We ran PBEsol on IrCo5 (Cmmm) (-3% axial strain along [100] at fixed cross-section) (remark: doubtful) and found that its energy relative to the unstrained cell is 10.87 meV/atom.

When MoV3O8 (C2/m) ((001) plane strained biaxially by -0.75%) is calculated with SevenNet-l3i5 (machine-learned potential), the energy relative to the unstrained cell is 0.774 meV/atom and the mean in-plane stress, positive in tension is -1.519 GPa.

We ran PET-OMat-S (machine-learned potential) on HfTaNb2N4 (C2/m) (+2% strain applied along the [100] axis) and found that its energy relative to the unstrained cell is 2.970 meV/atom and its uniaxial stress, positive in tension is 4.207 GPa.

When ordered Sn0.3Ge0.6Si0.1 (R3m) ((0001) plane strained biaxially by -1%) is calculated with MACE-MPA-0 (machine-learned potential), the energy relative to the unstrained cell is 1.863 meV/atom and the mean in-plane stress, positive in tension is -1.153 GPa.

We ran non-SCC DFTB (tight binding) on β-quartz SiO2 ((0001) plane strained biaxially by +0.5%) and found that its energy relative to the unstrained cell is 0.281 meV/atom and its mean in-plane stress, positive in tension is 0.692 GPa.

When Sn2GeSi (P-4m2) (-1% uniaxial strain along [110]) is calculated with r2SCAN, the energy relative to the unstrained cell is 0.672 meV/atom and the uniaxial stress, positive in tension is -0.728 GPa.

We ran r2SCAN on RbKNb2O6 (P4/mmm) (+1.6% strain applied along the [001] axis) and found that its energy relative to the unstrained cell is 3.756 meV/atom and its uniaxial stress, positive in tension is 5.656 GPa.

We ran PBE on C (Fd-3m) (+1% (001) biaxial strain, out-of-plane dimension fixed) and found that its energy relative to the unstrained cell is 3.939 meV/atom and its mean in-plane stress, positive in tension is 11.29 GPa.

When cubic AlLaO3 (Pm-3m) (+3% uniaxial strain along [110], other dimensions held) is calculated with LDA, the energy relative to the unstrained cell is 11.38 meV/atom, the uniaxial stress, positive in tension is 11.77 GPa and the hole mass (harmonic mean over directions) is 0.869 m_e.

When FeCo4 (I4/mmm) (+2% strain applied along the [100] axis) is calculated with MACE-MPA-0 (machine-learned potential), the energy relative to the unstrained cell is 1.702 meV/atom and the uniaxial stress, positive in tension is 2.365 GPa.

We ran PBEsol on SnSi5 (P3m1) (+1.2% shear deformation between [0001] and [11-20]) and found that its energy relative to the unstrained cell is 0.369 meV/atom and its shear stress is 0.479 GPa.

When ordered Cd0.5Hg0.5Se (P-4m2) ((001) plane strained biaxially by -1.5%) is calculated with LDA, the energy relative to the unstrained cell is 1.487 meV/atom and the mean in-plane stress, positive in tension is -0.585 GPa.

When Si2GeO6 (C222) (+0.8% uniaxial strain along [100]) is calculated with PET-OMat-S (machine-learned potential), the energy relative to the unstrained cell is 0.370 meV/atom and the uniaxial stress, positive in tension is 0.976 GPa.

When CsRbCl2 (P-3m1) (+2% biaxial strain in the (0001) plane) is calculated with LDA, the energy relative to the unstrained cell is 2.328 meV/atom and the mean in-plane stress, positive in tension is 0.530 GPa.

We ran PET-OMat-S (machine-learned potential) on BaSrTi2O6 (Fm-3m) (-1.6% uniaxial strain along [001]) and found that its energy relative to the unstrained cell is 2.602 meV/atom and its uniaxial stress, positive in tension is -4.164 GPa.

We ran MACE-MPA-0 (machine-learned potential) on α-CsPbBr3 (+0.8% strain applied along the [111] axis) and found that its energy relative to the unstrained cell is 0.103 meV/atom and its uniaxial stress, positive in tension is 0.095 GPa.

We ran PBE on AgAlSeS (I212121) ((001) plane strained biaxially by -1%) and found that its energy relative to the unstrained cell is 0.857 meV/atom and its mean in-plane stress, positive in tension is -0.576 GPa.

When ordered Si0.375Ge0.625 (P-43m) ((001) plane strained biaxially by +1%) is calculated with GFN1-xTB (tight binding), the energy relative to the unstrained cell is 1.659 meV/atom and the mean in-plane stress, positive in tension is 1.097 GPa.

We ran SevenNet-l3i5+D3(BJ) (machine-learned potential) on Bi2SSeTe (R3m) (+1% (0001) biaxial strain, out-of-plane dimension fixed) and found that its energy relative to the unstrained cell is 1.786 meV/atom and its mean in-plane stress, positive in tension is 0.965 GPa.

We ran PET-OMat-S (machine-learned potential) on zincblende GeC ((001) plane strained biaxially by +1%) and found that its energy relative to the unstrained cell is 2.404 meV/atom and its mean in-plane stress, positive in tension is 3.158 GPa.

We ran vdW-DF2 on ordered GaP0.6As0.4 (R3m) ((0001) plane strained biaxially by -0.75%) and found that its energy relative to the unstrained cell is 1.228 meV/atom and its mean in-plane stress, positive in tension is -1.092 GPa.

When CdHgSTe (P3m1) (+1.6% (0001) biaxial strain, out-of-plane dimension fixed) is calculated with PET-OMat-S+D3(BJ) (machine-learned potential), the energy relative to the unstrained cell is 4.612 meV/atom and the mean in-plane stress, positive in tension is 1.458 GPa.

When ordered Ge0.4375Si0.5625 (Pm) ((010) plane strained biaxially by -1.2%) is calculated with PBEsol, the energy relative to the unstrained cell is 3.525 meV/atom and the mean in-plane stress, positive in tension is -2.247 GPa.

We ran PBEsol on a 2D form of GeSe (biaxial in-plane strain ε = +3%) and found that its energy relative to the unstrained cell is 13.27 meV/atom and its mean in-plane stress, positive in tension is 1.730 N/m.

When In4N3As (Amm2) ((010) plane strained biaxially by -2%) is calculated with GFN1-xTB (tight binding), the energy relative to the unstrained cell is 4.307 meV/atom and the mean in-plane stress, positive in tension is -1.758 GPa.

We ran MACE-MPA-0 (machine-learned potential) on NiCrO4 (Cmcm) ((001) plane strained biaxially by +0.8%) and found that its energy relative to the unstrained cell is 0.771 meV/atom and its mean in-plane stress, positive in tension is 1.264 GPa.

When WTiO4 (C2/m) ((001) plane strained biaxially by -0.5%) is calculated with MACE-MPA-0 (machine-learned potential), the energy relative to the unstrained cell is 0.538 meV/atom and the mean in-plane stress, positive in tension is -1.316 GPa.

When Ba2SrTi3O9 (Cmmm) (+1.2% uniaxial strain along [100]) is calculated with rigid-ion Morse (force field), the energy relative to the unstrained cell is 1.301 meV/atom and the uniaxial stress, positive in tension is 2.740 GPa.

We ran PET-MAD-S 1.6 (machine-learned potential) on SrZrPt4 (F-43m) ((110) plane strained biaxially by +1.5%) and found that its energy relative to the unstrained cell is -0.596 meV/atom and its mean in-plane stress, positive in tension is 0.748 GPa.

We ran GFN1-xTB (tight binding) on InGa2P3 (P3m1) (-1% strain applied along the [0001] axis) and found that its energy relative to the unstrained cell is 0.828 meV/atom and its uniaxial stress, positive in tension is -1.141 GPa.

When tausonite (SrTiO3) (+1.5% axial strain along [111] at fixed cross-section) is calculated with PBE (remark: doubtful: it includes the strain energy of another functional's geometry), the energy relative to the unstrained cell is -10.19 meV/atom.

We ran PET-OMAD-S (machine-learned potential) on MnWCoNi (Fmmm) ((001) plane strained biaxially by +0.75%) and found that its energy relative to the unstrained cell is 2.203 meV/atom and its mean in-plane stress, positive in tension is 4.038 GPa.